crystal, space group, theory, result
trigonal In4YSc3N8, P3m1, HSE06, calculated smallest direct gap 1.929 eV
trigonal GaAl2N3, P3m1, PBE, hole mass (harmonic mean over directions) 0.710 m_e